Calculated properties

Compound, Space group, Theory, Result
CaNi2Ga, R-3m, DFT-PBEsol, C13 23.92 GPa; C33 99.66 GPa; C44 16.43 GPa; direction-averaged ω_p 5.491 eV; Drude plasma frequency for light polarized in the basal plane 6.378 eV; Drude ħω_p (c-axis component) 3.017 eV
tetragonal Cu3AgCl4, I-42m, DFT-PBEsol, C13 52.60 GPa; C33 60.67 GPa; C44 0.90 GPa; ν (Hill average) 0.473
PtPdZn, I4mm, DFT-PBEsol, C13 187.6 GPa; C33 233.1 GPa; C44 100.3 GPa; direction-averaged ω_p 6.888 eV; Drude plasma frequency for light polarized in the basal plane 7.114 eV; Drude ħω_p (c-axis component) 6.413 eV
LaRhGe, P-6m2, DFT-PBEsol, C13 78.03 GPa; C33 96.07 GPa; C44 27.04 GPa; direction-averaged ω_p 4.277 eV; Drude plasma frequency for light polarized in the basal plane 4.465 eV; Drude ħω_p (c-axis component) 3.874 eV
tetragonal BiGaO2S, P4mm, vdW-DF2, C13 42.11 GPa; C33 122.1 GPa; C44 22.56 GPa; ν (Hill average) 0.311; aggregate compressional wave velocity V_P 4.482 km/s; transverse sound velocity v_t of the polycrystalline aggregate 2.348 km/s
GaAsSiS, P3m1, rev-vdW-DF2, C13 14.12 GPa; C33 28.38 GPa; C44 10.27 GPa; ν (Hill average) 0.236
trigonal Cs2KAt3, P-3m1, DFT-PBEsol, C13 8.36 GPa; C33 12.81 GPa; C44 8.00 GPa; ν (Hill average) 0.306; aggregate compressional wave velocity V_P 1.807 km/s; transverse sound velocity v_t of the polycrystalline aggregate 0.956 km/s
Sc2GaAlN4, P3m1, LDA+SOC, C13 133.2 GPa; C33 225.9 GPa; C44 58.92 GPa; ν (Hill average) 0.335; aggregate compressional wave velocity V_P 7.921 km/s; transverse sound velocity v_t of the polycrystalline aggregate 3.948 km/s
rhombohedral HfNb3S6, R-3, DFT-PBEsol, C13 46.00 GPa; C33 151.1 GPa; C44 58.07 GPa; ν (Hill average) 0.222; aggregate compressional wave velocity V_P 4.911 km/s; transverse sound velocity v_t of the polycrystalline aggregate 2.937 km/s
tetragonal Pt2RhCu3, P4/mmm, DFT-PBEsol, C13 199.8 GPa; C33 239.2 GPa; C44 106.6 GPa; maximum spin magnetic moment on a single atom 0.490 μB; direction-averaged ω_p 5.942 eV; Drude plasma frequency for light polarized in the basal plane 6.425 eV
tetragonal Ba3Ga2O6, I4/mmm, DFT-PBEsol, C13 60.58 GPa; C33 182.4 GPa; C44 45.11 GPa; ν (Hill average) 0.304; aggregate compressional wave velocity V_P 5.163 km/s; transverse sound velocity v_t of the polycrystalline aggregate 2.739 km/s
tetragonal Ti2Au, I4/mmm, DFT-PBEsol, C13 141.0 GPa; C33 176.7 GPa; C44 98.51 GPa; direction-averaged ω_p 3.798 eV; Drude plasma frequency for light polarized in the basal plane 3.721 eV; Drude ħω_p (c-axis component) 3.947 eV
LiLuS2, I41/amd, DFT-PBEsol, C13 25.10 GPa; C33 85.42 GPa; C44 36.31 GPa; ν (Hill average) 0.217; aggregate compressional wave velocity V_P 4.734 km/s; transverse sound velocity v_t of the polycrystalline aggregate 2.845 km/s
hexagonal NiRh5, P-6m2, DFT-PBEsol, C13 190.6 GPa; C33 439.6 GPa; C44 81.37 GPa; maximum spin magnetic moment on a single atom 0.525 μB; direction-averaged ω_p 6.494 eV; Drude plasma frequency for light polarized in the basal plane 6.794 eV
tetragonal ScCu2Ga, P4/mmm, DFT-PBEsol, C13 100.1 GPa; C33 150.7 GPa; C44 25.98 GPa; direction-averaged ω_p 5.130 eV; Drude plasma frequency for light polarized in the basal plane 5.398 eV; Drude ħω_p (c-axis component) 4.547 eV
tetragonal TiRh2Li, P4/mmm, HSEsol, C13 88.77 GPa; C33 259.7 GPa; C44 59.88 GPa; ν (Hill average) 0.301; aggregate compressional wave velocity V_P 5.606 km/s; transverse sound velocity v_t of the polycrystalline aggregate 2.993 km/s
rhombohedral RbBrCl2, R-3m, DFT-HSE06, C13 5.11 GPa; C33 27.05 GPa; C44 4.74 GPa; ν (Hill average) 0.338; aggregate compressional wave velocity V_P 2.266 km/s; transverse sound velocity v_t of the polycrystalline aggregate 1.121 km/s
tetragonal Zr2MoRh, P4/mmm, DFT-PBEsol, C13 117.2 GPa; C33 276.1 GPa; C44 52.09 GPa; direction-averaged ω_p 4.699 eV; Drude plasma frequency for light polarized in the basal plane 4.861 eV; Drude ħω_p (c-axis component) 4.357 eV
trigonal VWS2Te2, P3m1, rVV10, C13 13.00 GPa; C33 52.61 GPa; C44 6.62 GPa; maximum spin magnetic moment on a single atom 0.699 μB; ν (Hill average) 0.286
rhombohedral Hf2CCd, R3m, DFT-PBEsol, C13 57.77 GPa; C33 216.8 GPa; C44 19.73 GPa; direction-averaged ω_p 3.792 eV; Drude plasma frequency for light polarized in the basal plane 4.372 eV; Drude ħω_p (c-axis component) 2.214 eV
tetragonal MoPt2Au, P4/mmm, DFT-PBEsol, C13 196.9 GPa; C33 330.1 GPa; C44 80.44 GPa; ν (Hill average) 0.343; aggregate compressional wave velocity V_P 4.444 km/s; transverse sound velocity v_t of the polycrystalline aggregate 2.172 km/s
tetragonal ScPd2Sb, I4/mmm, DFT-PBEsol, "C13 130.1 GPa; C33 156.3 GPa; C44 50.37 GPa; Drude ħω_p (c-axis component) 1.780 eV; product of resistivity and electron mean free path, averaged over directions 64.26 10⁻¹⁶ Ω m²; product of resistivity and electron mean free path in the ab plane 59.74 10⁻¹⁶ Ω m²"
rhombohedral ordered Mg0.2Zn0.8O, R3m, DFT-PBEsol, C13 94.96 GPa; C33 226.7 GPa; C44 34.79 GPa; ν (Hill average) 0.368; aggregate compressional wave velocity V_P 6.157 km/s; transverse sound velocity v_t of the polycrystalline aggregate 2.817 km/s
tetragonal Rb2RuClBr5, I4mm, DFT-PBEsol, C13 11.06 GPa; C33 19.78 GPa; C44 8.71 GPa; maximum spin magnetic moment on a single atom 1.293 μB; ν (Hill average) 0.295; aggregate compressional wave velocity V_P 2.289 km/s